Calculated properties

Crystal; Space group; Case; Functional; Remark; Result
adsorbed CH3C(CH)NCHCHNC(CH3)CH3 on Al/Ni-terminated NiAl(110); -; -; rev-vdW-DF2; this method missed its lab check; E_form (ref. CH4(g), NH3(g), H2(g)) 8.10 eV
the gas-phase reaction Ge(NMe2)2 → GeH(NMe2) + MeN=CH2; -; -; ωB97M-V//PBE0-D3(BJ); not checked against measurements; "ΔH_298K for the reaction 137.2 kJ mol⁻¹; reaction free energy at 298 K and 1 bar 86 kJ mol⁻¹; reaction free energy at 500 K and 1 bar 50 kJ mol⁻¹; reaction free energy at 700 K and 1 bar 15 kJ mol⁻¹"
polar orthorhombic (Pca21) HfO2 with Y on 6.25% of the cation sites, compensating vacancies on 1.56% of the O sites and uncompensated vacancies on 3.12% of the O sites; -; stress-free, one quasi-random Hf30Y2O61 cell, single domain, axis 1 the long one and 3 along the polarization as counted from fluorite; hybrid DFT (HSE06); "not checked against measurements; an electronic state is unsure"; "stiffness matrix element C44 93 GPa; stiffness matrix element C55 80 GPa; stiffness matrix element C66 120 GPa"
bare a-InGaZnO4 surface; -; "F atom (in ClF2; bonded to Cl) of reacted ClF3 (split into ClF2 (on In and O) and F (on Zn)), coverage 0.86 per nm²"; r2SCAN on r2SCAN+rVV10 geometries; "one small patch, and a learned potential made the glass; other products may be lower"; Bader charge on F in the ground state -0.44 e
V_O defect in amorphous Ga-Zn oxide, Ga/Zn = 1/5; -; 150-atom sample no. 4; HSE06 + transition-state theory with r2SCAN prefactors; "a learned potential made the glass; not checked against measurements"; "base-10 logarithm of the defect diffusivity in cm²/s at 100 °C, Fermi energy at the conduction band edge, with trapping at charge 0 -23.4; base-10 logarithm of the defect diffusivity in cm²/s at 200 °C, Fermi energy at the conduction band edge, with trapping at charge 0 -18.5; base-10 logarithm of the defect diffusivity in cm²/s at 300 °C, Fermi energy at the conduction band edge, with trapping at charge 0 -15.3; base-10 logarithm of the defect diffusivity in cm²/s at 400 °C, Fermi energy at the conduction band edge, with trapping at charge 0 -13.1"
amorphous In-Ga-Zn oxide (In:Ga:Zn = 2:1:1); -; "O atom (of a hydroxyl; neighbours Ga at 1.96 Å (which has 4 O), Ga at 2.20 Å (5 O), In at 2.37 Å (5 O); H at 0.976 Å; 0.98 Å from the defect) at interstitial H (charge -1; as a hydroxyl; nearest metals Ga at 2.5 Å, Ga at 2.6 Å, In at 2.8 Å, Ga at 3.1 Å and Ga at 3.1 Å)"; LAK on r2SCAN geometries; "such values missed their lab check; a learned potential made the glass; it may ionize in a larger cell; metals trap two of the electrons, and in HSE06 such forms are almost never as stable as charge +1; includes a lasting rearrangement of the glass"; "¹⁷O NMR quadrupolar coupling parameter C_Q -6.50 MHz; η (EFG) 0.06"
amorphous phase of In-Ga-Zn-O with 1:3:2 cation stoichiometry; -; "Zn atom (neighbours O at 1.90, 1.94, 2.00 and 2.03 Å; nearest metal Ga at 2.87 Å; 4.66 Å from the defect) at an O vacancy (charge +1; the missing O was bonded to 3 Ga; nearest metals Ga at 1.7 Å, Ga at 1.8 Å, Ga at 1.9 Å, Zn at 3.5 Å and Zn at 3.5 Å)"; DFT (r2SCAN); "a learned potential made the glass; this form is never the stable one in HSE06"; "s-channel spin population in the atom's projector augmented-wave sphere 0.004 electrons; p-projected spin density integrated over the atomic PAW sphere 0.003 electrons; d-orbital spin population in the atom's PAW sphere 0.002 electrons"
Zn at the Σ13 (510)[001] symmetric tilt grain boundary in bcc Mo; -; one solute atom per 0.76 nm²; DFT (PBEsol); the same calculation in r2SCAN missed its lab check; E_seg at the most favorable segregation site, relative to a substitutional site in bulk Mo (negative if bound) -0.57 eV
cubic TiN; #225; freestanding (110) thin film (t = 0.45 nm), 3 atomic layers; DFT (r2SCAN); this method missed its lab check on elements' work functions; work function 3.09 eV
H-covered 4H-SiC(0001); -; reaction H* → H(g) (desorption of a radical) at a surface Si atom, 0.98 nm² cell; rev-vdW-DF2//r2SCAN+rVV10; not checked against measurements; energy of desorption 3.99 eV
Si(100)-(2×1), with one I on each dimer atom; -; etch step (*Si)2(*SiI)SiI + I(g) → (*Si)2SiI2 + *SiI• (I• breaking the Si-Si dimer bond), 1.18 nm² cell; RPBE//r2SCAN+rVV10; "not checked against measurements; includes the strain of a crowded layer; without the halogen atom's spin-orbit coupling"; reactant adsorption energy before reaction (negative means binding) -0.24 eV
MoP; P-6m2; free-standing 0.84 nm thick (10-10) film, 6 atomic layers, unlike faces with the top one P-terminated; DFT (r2SCAN); -; DOS at E_F 0.778 states/(eV atom)
β-Ga2O3; #12; gallium vacancy neighboring the hydrogen interstitial (V_Ga–H_i), charge -2, on the Ga site with 4 O at 1.84 to 1.87 Å, the Ga site with 4 O at 1.84 to 1.87 Å and the Ga site with 4 O at 1.84 to 1.87 Å, atom: O with 1 H at 0.97 Å and 2 Ga at 1.94 Å, 1.0 Å from the defect; r2SCAN ΔSCF; such values missed their lab check; "O 1s binding energy shift with respect to the corresponding site in the pristine bulk 0.64 eV; O 1s XPS chemical shift vs. the mean of all oxygen sites in the defect-free crystal 0.42 eV; initial-state O 1s binding-energy shift with respect to the corresponding site in the pristine crystal -0.01 eV; screening contribution to the O 1s binding-energy shift with respect to the corresponding site in the pristine crystal 0.65 eV"
gaseous HfF3(OH)⁻; -; doublet, anion of: trifluoro(hydroxo)hafnium; ωB97X-D3(BJ); -; "zero-point energy 0.477 eV; lowest harmonic wavenumber ν̃_min 80 cm-1; maximum harmonic wavenumber ν̃_max 3920 cm-1"
amorphous phase of In-Ga-Zn-O with 4:2:3 cation stoichiometry; -; "O atom (of a hydroxyl; neighbours In at 2.14 Å (which has 5 O), In at 2.22 Å (6 O); H at 0.974 Å; 0.97 Å from the defect) at interstitial H (charge -1; as a hydroxyl; nearest metals In at 2.6 Å, In at 2.7 Å, In at 3.0 Å, Zn at 3.0 Å and In at 3.2 Å)"; LAK ΔSCF on r2SCAN geometries; "a learned potential made the glass; metals trap two of the electrons, and in HSE06 such forms are almost never as stable as charge +1; without the cell's charged background, about 0.2 eV higher per unit of positive charge"; O 1s BE shift vs. mean O BE of the defect-free film 1.27 eV
subsurface interstitial H under the Si-terminated IrSi(011) surface; -; axes b < a < c, the most weakly bound atom of an adsorbed layer of 10.2 H atoms/nm² (8 per cell), with the others left on the surface, most stable site up to 2.15 Å deep; BEEF-vdW on rescaled rev-vdW-DF2 geometries; the same calculation in rev-vdW-DF2 missed its lab check on pure metals; energy difference ΔE with respect to H at the surface adsorption site 1.54 eV
gas-phase reaction Rh(Me-amd)(cod) + H2 → RhH(cod) + HMe-amd; -; Me-amd: N,N'-dimethylacetamidinato, cod: 1,5-cyclooctadiene; transition-state theory on CCSD(T)//PBE0-D3(BJ); "not checked against measurements; the saddle lies below the separated products; oxidative addition wasn't searched"; "log10 k_eff (s⁻¹) per molecule at 100 Pa co-reactant pressure and 200 °C -6.2; log10 k_eff (s⁻¹) per molecule at 100 Pa co-reactant pressure and 300 °C -3.5; log10 k_eff (s⁻¹) per molecule at 100 Pa co-reactant pressure and 400 °C -2.5"
V_O at the 180° domain wall parallel to (100) in the polar orthorhombic Pca2₁ phase of ZrO2; -; with the tetragonal pattern reversed and the polar layers in register, charge +2, defect at (0.25, 0.25, 0.25) of the non-polar parent's cell, 4-fold O site, one defect per 51 Å² of wall; HSE06 on r2SCAN+rVV10 geometries; "not checked against measurements; uncorrected for its images' field, which can attract the wall"; magnitude of the defect energy difference between the two domains 0.001 eV
a C vacancy near the interface of SiO2 on 4H-SiC(11-20); -; 0.8 Å into the 4H-SiC from interface 2, at a site bonded to 1 O + 3 Si; hybrid DFT (HSE06); "one site in one model; not converged with the cell's size; a charge may be bound only by the small cell; an unsure charge correction; this method missed its lab check"; "position of the -3/-4 charge transition level relative to the valence-band maximum of 4H-SiC 3.13 eV; -3/-4 transition level below the CBM of 4H-SiC 0.00 eV; E(-3/-4) − E_V, with E_V of amorphous SiO2 5.24 eV; E_CBM(a-SiO2) − ε(-3/-4) 2.23 eV"
M-phase (P21/c) HfO2 (-101) film with 8 layers of metal ions and vacuum on both sides; -; with 1 HF taken up on each face per 35 Å² cell; one-shot HSE06 on r2SCAN+rVV10 orbitals and geometries; "not checked against measurements; sensitive to the arrangement of H; the k-mesh can miss a band edge"; electron affinity (EA) based on the bulk conduction band edge, averaged over the top and bottom surfaces 2.66 eV
gas-phase dissociative ionization e⁻ + AlBr3(PMe3) → AlBr2(PMe3)⁺ + Br + 2 e⁻; -; -; B2GP-PLYP-D3(BJ)//ωB97X-D3(BJ); not checked against measurements; minimum energy thermochemically required for the reaction at 0 K 10.13 eV
SiFN(CH3)2* → N(CH3)2* + SiF* reaction on nickel-terminated δ-Ni2Si(100) (axes b < a < c); -; -; optB88-vdW//rev-vdW-DF2; the same calculation in rev-vdW-DF2 missed its lab check; activation energy (E_a) relative to the adsorbed reactant state 1.10 eV
freestanding (101)-oriented Hf0.5Zr0.5O2 thin film 4 cation layers thick, cut from the ferroelectric orthorhombic Pca2_1 phase; -; polar axis c, Hf and Zr in alternate planes, with 1 × (F⁻ added on the positive face and O replaced by F on the negative face) per 37 Å² cell; r2SCAN+rVV10; not checked against measurements; "interlayer relaxation between cation layers 1 and 2 relative to the bulk (numbered from the positive polar surface) -11.5 %; interlayer relaxation between cation layers 2 and 3 relative to the bulk (numbered from the positive polar surface) 8.4 %; interlayer relaxation between cation layers 3 and 4 relative to the bulk (numbered from the positive polar surface) -13.5 %"
SiO on Si-terminated TaSi2(10-12); -; -; rev-vdW-DF2; -; "shortest adsorbate-to-substrate O–Si bond distance 1.75 Å; shortest adsorbate-to-substrate O–Ta bond distance 2.20 Å; shortest Si_ads–Si_surf distance 2.56 Å; shortest adsorbate-to-substrate Si–Ta bond distance 2.76 Å; intramolecular O–Si bond length of the adsorbed species 1.80 Å"